Calculations on monoclinic Sn2Pt2S4TeSe3 in Cm, no. 8 with SCAN+rVV10 yield a m_h* (harmonic average over directions) of 0.729 m₀.

With N12, we obtain for tetragonal CdAc2O4 in I4/mmm, no. 139 a m_h* (harmonic average over directions) of 0.626 m₀.

With GAM, we obtain for cubic Rb2CdZnF6 in Fm-3m, no. 225 (remark: doubtful) a m_h* (harmonic average over directions) of 1.204 m₀.

With mBJ, we obtain for orthorhombic GaAl3N3P in Amm2, no. 38 a m_h* (harmonic average over directions) of 0.385 m₀.

With DFT-LDA, we obtain for orthorhombic Au3NbSe2Te2 in Cmm2, no. 35 a m_h* (harmonic average over directions) of 0.353 m₀.

Calculations on trigonal HfSi2S6 in P-31m, no. 162 with r2SCAN+rVV10 yield a m_h* (harmonic average over directions) of 0.762 m₀ and an enthalpy of mixing ΔH_mix from the P-3m1 end members SiS2 and HfS2 of 94.77 meV per atom.

Calculations on NaSr2AgCl6 in R3 with r2SCAN meta-GGA (remark: doubtful) yield a m_h* (harmonic average over directions) of 5.489 m₀.

With TASK, we obtain for tetragonal YGaV2O8 in I-4, no. 82 a m_h* (harmonic average over directions) of 1.943 m₀.

With PBEsol+D3, we obtain for orthorhombic Rb4K2Au4BrCl in Imm2, no. 44 (remark: doubtful: the gap is so narrow that the bands may be inverted) a m_h* (harmonic average over directions) of 0.195 m₀.

Calculations on InScAl3N5 in R3m with MN15-L yield a m_h* (harmonic average over directions) of 0.714 m₀.

With DFT-LDA, we obtain for half-Heusler HfPtGe a m_h* (harmonic average over directions) of 0.343 m₀, a Hill shear modulus of 68.21 GPa, a Hill-averaged Young's modulus of 181.1 GPa, a single-crystal elastic constant C11 of 238.8 GPa and a single-crystal elastic constant C12 of 142.6 GPa.

With r2SCAN meta-GGA, we obtain for orthorhombic ordered Sc0.8Al0.2N in Immm, no. 71 a m_h* (harmonic average over directions) of 0.380 m₀, a Hill shear modulus of 164.2 GPa, a Hill-averaged Young's modulus of 394.0 GPa, a Poisson's ratio (Voigt–Reuss–Hill average) of 0.200 and an aggregate compressional wave velocity V_P of 10.18 km/s.

Calculations on cubic MgCdIn4O8 in F-43m, no. 216 with DFT (PBEsol) (remark: doubtful) yield a m_h* (harmonic average over directions) of 8.706 m₀.

Calculations on tetragonal CuCd2GaS4 in I-4, no. 82 with PBEsol+U yield a m_h* (harmonic average over directions) of 0.325 m₀.

With r2SCAN meta-GGA, we obtain for monoclinic Cs2GeS3 in C2/m, no. 12 (remark: doubtful) a m_h* (harmonic average over directions) of 2.038 m₀.

With r2SCAN meta-GGA, we obtain for K2AsBr5 in C2 (remark: doubtful) a m_h* (harmonic average over directions) of 1.807 m₀.

With rev-vdW-DF2, we obtain for monoclinic ordered WS1.5Te0.5 in Pm, no. 6 a m_h* (harmonic average over directions) of 0.907 m₀.

Calculations on orthorhombic AuC4N3 in Ima2, no. 46 with rVV10 (remark: doubtful: it relaxed to a cell whose proportions differ from the given one's by over 8%) yield a m_h* (harmonic average over directions) of 1.654 m₀.

Calculations on rhombohedral SnSc2Te4 in R-3m, no. 166 with rVV10 yield a m_h* (harmonic average over directions) of 0.538 m₀.

Calculations on NaAuF6 in R-3 with BEEF-vdW yield a m_h* (harmonic average over directions) of 4.608 m₀, a single-crystal elastic constant C11 of 18.47 GPa, a single-crystal elastic constant C12 of 18.81 GPa, a single-crystal elastic constant C13 of 21.03 GPa and a single-crystal elastic constant C33 of 47.14 GPa.

With DFT (PBEsol), we obtain for trigonal BaTa2O6 in P-31m, no. 162 a m_h* (harmonic average over directions) of 1.057 m₀, a Hill shear modulus of 38.18 GPa, a Hill-averaged Young's modulus of 101.1 GPa, a single-crystal elastic constant C11 of 220.1 GPa and a single-crystal elastic constant C12 of 118.5 GPa.

With PBEsol+D3(BJ), we obtain for monoclinic RbNaZnO2 in C2/c, no. 15 a m_h* (harmonic average over directions) of 1.398 m₀.

Calculations on triclinic Sr4BrCl3I4 in P1, no. 1 with DFT-LDA yield a m_h* (harmonic average over directions) of 0.980 m₀.

Calculations on tetragonal BeIn2SiN4 in I-42m, no. 121 with DFT (PBEsol) yield a m_h* (harmonic average over directions) of 0.385 m₀, a Hill shear modulus of 84.87 GPa, a Hill-averaged Young's modulus of 218.2 GPa, a single-crystal elastic constant C11 of 238.7 GPa and a single-crystal elastic constant C12 of 123.7 GPa.